| Formula | Space group | Case | Functional | Remark | Electron band mass [m_e] | expt. |
|---|---|---|---|---|---|---|
| Hf4SnS9Se | P3m1 | at p = 8 GPa | HSE06+D3 | - | 0.47 | - |
| Si2HCl5 | P2_1/c | - | r2SCAN+D3(BJ) | doubtful | 2.24 | - |
| pre-perovskite lead titanium oxide | I4/m | at p = 15 GPa | DFT-PBEsol | - | 0.97 | - |
| Sn4AtI7 | Cm | - | DFT (LDA) | - | 0.26 | - |
| C5H5N3Te | P-1 | - | rVV10 | - | 1.29 | - |
| C6H10O6 | C2 | at 6 GPa | rVV10 | doubtful | 5.26 | - |
| Cd6S2SeTe3 | Cm | (001)-plane biaxial strain: -2% | DFT-r2SCAN | - | 0.10 | - |
| hexagonal close-packed argon | - | - | SCAN | - | 0.61 | Ar (solid, Fm-3m): electron mass = 0.45 m_e (from Wannier series of methyl iodide impurity, impurity absorption spectra) |
| γ-tungstic oxide | - | - | DFT-r2SCAN | - | 0.41 | electron mass = 0.9 m_e (298 K, approximate value) |
| In5AlAs2P4 | P1 | (010)-plane biaxial strain: +1% | DFT-r2SCAN | - | 0.08 | - |
| Cd2Mg4S5Se | P3m1 | +1.5% shear deformation between [11-20] and [0001] | DFT-PBEsol | - | 0.21 | - |
| InAl2AsSb2 | Cm | - | OFR2 | - | 0.07 | - |
| C10H8N2O2Se | P-1 | - | HSE06+D3(BJ) | doubtful | 3.20 | - |
| SnBrI | Pnma | on the lattice of SnClI | DFT-HSE06 | doubtful | 0.31 | - |
| silicon dioxide (SiO2) | P2_1/c | - | DFT-r2SCAN | - | 0.57 | SiO2 (amorphous): electron mass = 0.5 m_e (film, tunnelling effective mass, thermally grown thin oxide, Fowler-Nordheim tunnelling) |
| Li2InBiBr6 | R-3 | - | TM | - | 0.61 | - |